Simulation summary

At the HSE06 level, host-network oxygen near the interface of a-InGa3Zn2O8 covered by a-Al2O3 (1.9 Å into the amorphous Al2O3 from interface 1, total charge +1, reaction: O-H → H on another O, sought towards the channel's middle) (remark: one path at one site in one model; may include a change elsewhere in the stack; not checked against measurements) shows a ΔE‡ (forward) of 1.02 eV, a reverse barrier of 0.65 eV and an energy of the final state relative to the initial state of 0.37 eV. At the HSE06 level, DB_In (back bonds to 2 P + 1 O) near the HfO2/InP interface on the In-terminated (001) face of InP (0.9 Å into the InP from interface 2, the lower cation-terminated (001) face of InP against HfO2, total charge +1, reaction: In-H + H in a bond of the channel → bare In + H2) (remark: one path at one site in one model; the bonds that change differ from those named; the reactants have a lower arrangement; not checked against measurements) shows a ΔE‡ (forward) of 0.44 eV. At the HISS level, near-interface oxygen vacancy in a-HfO2/a-SiO2 (1.5 Å into the amorphous SiO2 from interface 1, total charge 0, reaction: the O vacancy + H2 → 2 H on its cations) (remark: one path at one site in one model; the H2 is bound to the site; not checked against measurements) shows a ΔE‡ (forward) of 0.17 eV, a reverse barrier of 0.93 eV and an energy of the final state relative to the initial state of -0.76 eV. According to r²SCAN+rVV10, a Si dangling bond (backed by three N) near the interface of Si3N4 on the polar faces of GaN (1.0 Å into the amorphous Si3N4 from interface 2, the N face, (000-1), of GaN against Si3N4, total charge 0, reaction: Si-H + HF → Si-F + H2) (remark: one path at one site in one model; not checked against measurements) has a ΔE‡ (forward) of 1.96 eV, a reverse barrier of 1.77 eV and an energy of the final state relative to the initial state of 0.19 eV. At the RPBE level, a regular Ga-O bond near the interface of amorphous HfO2 on amorphous InGa3Zn2O8 (2.2 Å into the amorphous InGa3Zn2O8 from interface 1, total charge 0, reaction: Ga-O + HF → Ga-F + H-O) (remark: one path at one site in one model; the bonds that change differ from those named; an end point may not be fully relaxed; more than one step, with one saddle converged; the path dips below its start; not checked against measurements) shows a ΔE‡ (forward) of 1.06 eV. At the RPBE level, non-defect Si–Si bond near the interface of Si(001) covered by Si4O5N2 (1.0 Å into the Si from interface 1, total charge 0, reaction: Si-Si + HF → Si-F + H-Si) (remark: one path at one site in one model; not checked against measurements) shows a ΔE‡ (forward) of 1.38 eV, a reverse barrier of 1.65 eV and an energy of the final state relative to the initial state of -0.27 eV. According to HISS, Al2O3/Si(001) interface with a nearby oxygen vacancy (0.2 Å into the amorphous Al2O3 from interface 1, the upper (001) face of Si against Al2O3, total charge 0, reaction: among the atoms of the O vacancy + H2, a step that breaks Si-Si, Al-O, O-Al, O-Al and H-H and forms Si-H, Si-H, Si-H and Al-H) (remark: one path at one site in one model; a more direct path may be much lower; not checked against measurements) has a ΔE‡ (forward) of 1.93 eV and a reverse barrier of 1.33 eV. At the HSE06 level, the •Si≡Si3 defect near the HfO2/Si(001) interface (0.7 Å into the Si from interface 2, the lower (001) face of Si against HfO2, total charge 0, reaction: Si-H → bare Si + H in a nearby bond) (remark: one path at one site in one model; this method missed its lab check) shows a ΔE‡ (forward) of 1.89 eV. According to HISS, the •Si≡C3 defect near the SiO2/4H-SiC(1-100) interface (0.2 Å into the 4H-SiC from interface 1, total charge 0, reaction: Si• + H2 → Si-H + H) (remark: one path at one site in one model; a doubtful saddle; no saddle lies above both ends; the same calculation in HSE06 missed its lab check) has a ΔE‡ (forward) of 0.91 eV. According to r²SCAN+rVV10, Si DB with Si_2O backbonding near the interface of HfO2/SiO2/Si(001) (0.6 Å into the Si from interface 1, the upper (001) face of Si against SiO2, total charge 0, reaction: Si• + H2S → Si-SH + H) (remark: one path at one site in one model; the released atom ends up bonded, not free; more than one step, with one saddle converged; not checked against measurements) has a ΔE‡ (forward) of 0.26 eV and a reverse barrier of 1.32 eV. According to HSE06, a near-interface N dangling bond back-bonded to three Ga for Si3N4 on polar Al0.25Ga0.75N faces (0.9 Å into the Al0.25Ga0.75N from interface 2, the N face, (000-1), of Al0.25Ga0.75N against Si3N4, total charge 0, reaction: N• + H2 → N-H + H) (remark: one path at one site in one model; the released atom ends up bonded, not free; the start is hardly a minimum; not checked against measurements) has a ΔE‡ (forward) of 0.03 eV and an energy of the final state relative to the initial state of -1.15 eV. At the r2SCAN level, an O vacancy near the interface of orthorhombic Hf0.5Zr0.5O2(100) on amorphous SiO2 (5.0 Å into the amorphous SiO2 from interface 1, total charge 0, reaction: Si-Si + a free H atom → Si• + H-Si, or a bridge of H) (remark: one path at one site in one model; may include a change elsewhere in the stack; the start is hardly a minimum; not checked against measurements) shows a ΔE‡ (forward) of 0.00 eV and an energy of the final state relative to the initial state of -1.53 eV. At the r2SCAN level, an O vacancy near the interface of amorphous Al2O3 on amorphous InGaZnO4 (5.1 Å into the amorphous Al2O3 from interface 1, total charge +1, reaction: H in the O vacancy → the vacancy + H on a nearby anion) (remark: one path at one site in one model; not checked against measurements) shows a ΔE‡ (forward) of 2.39 eV, a reverse barrier of 0.60 eV and an energy of the final state relative to the initial state of 1.80 eV. According to RPBE, near-interface oxygen vacancy in a-SiO2/a-InGaZnO4 (2.2 Å into the amorphous InGaZnO4 from interface 1, total charge 0, reaction: the O vacancy + H2 → 2 H on its cations) (remark: one path at one site in one model; may include a change elsewhere in the stack; not checked against measurements) has a ΔE‡ (forward) of 0.67 eV, a reverse barrier of 0.61 eV and an energy of the final state relative to the initial state of 0.06 eV. At the RPBE level, a Si dangling bond (backed by three O) near the interface of SiO2 on Si(001) (model 2) (2.6 Å into the amorphous SiO2 from interface 1, total charge 0, reaction: Si-H + H′2 → Si-H′ + HH′) (remark: one path at one site in one model; the same calculation in HSE06 missed its lab check) shows a ΔE‡ (forward) of 2.89 eV, a reverse barrier of 2.75 eV and an energy of the final state relative to the initial state of 0.14 eV. According to HSE06, a Ge dangling bond (backed by three Ge) near the interface of GeO2 on Ge(001) (1.5 Å into the Ge from interface 2, total charge +1, reaction: Ge-H + H on an anion → bare Ge + H2) (remark: one path at one site in one model; the reactants have a lower arrangement; not checked against measurements) has a ΔE‡ (forward) of 1.48 eV. According to r2SCAN, near-interface oxygen vacancy in a-Al2O3/a-In3GaZn2O8 (1.7 Å into the amorphous In3GaZn2O8 from interface 2, total charge 0, reaction: the O vacancy + H2 → 2 H on its cations) (remark: one path at one site in one model; an end point may not be fully relaxed; not checked against measurements) has a ΔE‡ (forward) of 1.11 eV, a reverse barrier of 1.14 eV and an energy of the final state relative to the initial state of -0.03 eV. According to r2SCAN, the oxygen vacancy (V_O) close to the interface of ZnO(11-20) with amorphous Al2O3 (0.5 Å into the ZnO from interface 1, total charge 0, reaction: the O vacancy + H2 → 2 H on its cations) (remark: one path at one site in one model; the H2 is bound to the site; not checked against measurements) has a ΔE‡ (forward) of 0.71 eV, a reverse barrier of 1.40 eV and an energy of the final state relative to the initial state of -0.69 eV. At the HISS level, regular Al-O bond near the a-ZrO2/a-Al2O3 interface (1.0 Å into the amorphous Al2O3 from interface 1, total charge 0, reaction: among the atoms of Al-O + HF, a step that breaks Zr-F, Zr-F, O-Al, O-H and Al-O and forms O-H, Al-F and Al-F) (remark: one path at one site in one model; a more direct path may be much lower; an end point may not be fully relaxed; not checked against measurements) shows a ΔE‡ (forward) of 1.34 eV and a reverse barrier of 1.61 eV. At the r2SCAN level, near-interface oxygen vacancy in a-HfO2/a-InGaZnO4 (0.1 Å into the amorphous InGaZnO4 from interface 2, total charge +2, reaction: H in the O vacancy + H on a nearby anion → the vacancy + H2) (remark: one path at one site in one model; the reactants have a lower arrangement; not checked against measurements) shows a ΔE‡ (forward) of 0.66 eV and an energy of the final state relative to the initial state of 0.52 eV. According to r2SCAN, a N3≡Ga• dangling bond near the Al2SiO5/GaN(0001) interface (0.9 Å into the GaN from interface 1, the Ga face, (0001), of GaN against Al2SiO5, total charge +1, reaction: Ga-H + H on an anion → bare Ga + H2) (remark: one path at one site in one model; the reactants have a lower arrangement; not checked against measurements) has a ΔE‡ (forward) of 0.09 eV and an energy of the final state relative to the initial state of -0.06 eV. At the RPBE level, threefold-coordinated Ge atom bonded to two Ge and one O, close to the SiO2/Ge(001) interface (0.6 Å into the Ge from interface 1, total charge 0, reaction: Ge-H → bare Ge + H in a nearby bond) (remark: one path at one site in one model; not checked against measurements) shows a ΔE‡ (forward) of 1.58 eV, a reverse barrier of 0.61 eV and an energy of the final state relative to the initial state of 0.97 eV. At the HISS level, a Si dangling bond (backed by three O) near the interface of nitrided SiO2 on Si0.75Ge0.25(110) strained to Si (6.1 Å into the amorphous SiO2 from interface 1, total charge 0, reaction: Si• + H2 → Si-H + H) (remark: one path at one site in one model; the same calculation in HSE06 missed its lab check) shows a ΔE‡ (forward) of 0.47 eV, a reverse barrier of 0.21 eV and an energy of the final state relative to the initial state of 0.25 eV. According to r2SCAN, a regular Al-O bond near the interface of amorphous Al2O3 on amorphous SiO2 (0.6 Å into the amorphous Al2O3 from interface 1, total charge 0, reaction: Al-O + H2 → Al-H + H-O) (remark: one path at one site in one model; not checked against measurements) has a ΔE‡ (forward) of 2.02 eV, a reverse barrier of 0.67 eV and an energy of the final state relative to the initial state of 1.35 eV. At the RPBE level, a Si-centred dangling bond with mixed Si₂Ge back-bonding near SiO2 on Si-strained Si0.5Ge0.5(001) (0.8 Å into the Si0.5Ge0.5 from interface 2, total charge 0, reaction: Si• + H2 → Si-H + H) (remark: one path at one site in one model; the released atom ends up bonded, not free; the same calculation in HSE06 missed its lab check) shows a ΔE‡ (forward) of 1.02 eV. At the HISS level, a regular Si-O bond near the interface of HfO2/SiO2 on Si0.75Ge0.25(001) strained to Si (0.5 Å into the amorphous SiO2 from interface 1, the upper (001) face of Si0.75Ge0.25 against SiO2, total charge 0, reaction: Si-O + HF → Si-F + H-O) (remark: one path at one site in one model; may include a change elsewhere in the stack; not checked against measurements) shows a ΔE‡ (forward) of 1.03 eV, a reverse barrier of 1.17 eV and an energy of the final state relative to the initial state of -0.14 eV. According to r2SCAN, near-interface oxygen vacancy in a-HfO2/a-In3GaZn2O8 (2.8 Å into the amorphous In3GaZn2O8 from interface 2, total charge +1, reaction: H in the O vacancy → the vacancy + H on a nearby anion) (remark: one path at one site in one model; the reactants have a lower arrangement; not checked against measurements) has a ΔE‡ (forward) of 1.07 eV. At the HSE06 level, near-interface oxygen vacancy in a-HfO2/a-In2O3 (0.3 Å into the amorphous In2O3 from interface 2, total charge +1, reaction: H in the O vacancy → the vacancy + H on a nearby anion) (remark: one path at one site in one model; not checked against measurements) shows a ΔE‡ (forward) of 1.42 eV. According to r2SCAN, near-interface oxygen vacancy in a-HfO2/a-InGaZn4O7 (0.2 Å into the amorphous HfO2 from interface 1, total charge +1, reaction: H in the O vacancy → the vacancy + H on a nearby anion) (remark: one path at one site in one model; a lower spin state wasn't relaxed; not checked against measurements) has a ΔE‡ (forward) of 2.06 eV. According to r²SCAN+rVV10, an N dangling bond bonded to three Al in the Al2O3/Al0.25Ga0.75N(0001) interfacial region (1.1 Å into the Al0.25Ga0.75N from interface 2, the N face, (000-1), of Al0.25Ga0.75N against Al2O3, total charge 0, reaction: N• + H2 → N-H + H) (remark: one path at one site in one model; the start was held apart, and is no minimum; the H2 is bound to the site; the released atom ends up bonded, not free; a doubtful saddle; no saddle lies above both ends; not checked against measurements) has a ΔE‡ (forward) of 0.00 eV. At the HISS level, an O vacancy in the interfacial region between Al2O3 and the As-terminated In0.5Ga0.5As(001) substrate (1.0 Å into the amorphous Al2O3 from interface 1, the upper As-terminated (001) face of In0.5Ga0.5As against Al2O3, total charge +1, reaction: H in the O vacancy → the vacancy + H on a nearby anion) (remark: one path at one site in one model; more than one step, with one saddle converged; not checked against measurements) shows a ΔE‡ (forward) of 2.22 eV and a reverse barrier of 0.58 eV. According to r²SCAN+rVV10, regular Al-O bond near the a-Al2O3/a-InGaZn4O7 interface (2.9 Å into the amorphous Al2O3 from interface 1, total charge 0, reaction: Al-O + H2O → Al-OH + H-O) (remark: one path at one site in one model; the bonds that change differ from those named; more than one step, with one saddle converged; not checked against measurements) has a ΔE‡ (forward) of 1.20 eV and a reverse barrier of 0.76 eV.